First-principles data

According to DFT-LDA, RbKH2I4 in I222 has a harmonic mean of the directional hole effective masses of 0.667 m₀.
According to DFT (PBEsol), Al3Au4Sn in Im-3m has a ΔHf of -0.13 eV per atom.